Ag1 Cl2 Na1(110) surface (P4/mmm, no. 123), 5.5 Å slab by DFT-LDA (remark: doubtful: it includes the strain energy of another functional's geometry) -> surface energy 0.31 J/m2
Ge1 Sb2 Se1 Te3 (R3m, no. 160) by r2SCAN+rVV10 -> calculated band gap 0.36 eV
ordered Ge₁.₅Si₁.₅N₄ (R3, no. 146), point defect In_Ge, site fraction 1/6 by MACE-MPA-0+D3(BJ) (machine-learned potential) -> substitution energy 2.04 eV
Cr1 N2 Ta1(010) surface (Cm, no. 8), 4.1 Å slab by r2SCAN meta-GGA (remark: not the ground state) -> density of states within about 0.2 eV of the Fermi level 0.528 states/eV per atom, spin polarisation near the Fermi level 16.67 %, largest spin moment on one atom 2.245 μB
InF₃ (indium trifluoride) (R3̄c, no. 167), point defect Sn_In, 12.5% Sn doping by DFT-LDA (remark: doubtful: it relaxed to a cell whose proportions differ from the given one's by over 8%) -> net spin moment of the cell 0.000 μB, largest spin moment on one atom 0.000 μB
Ni1 Pt1 Si2 (Pmc2₁, no. 26) by DFT (PBE) -> density of states within about 0.2 eV of the Fermi level 0.229 states/eV per atom
NiBi2 (C2/m), (001) surface, 16.4 Å film by DFT (PBEsol) (remark: doubtful: it includes the strain energy of another functional's geometry) -> surface energy 0.38 J/m2
Al7GaTe2Se2S4, sheet by DFT (PBE) -> electron affinity 3.87 eV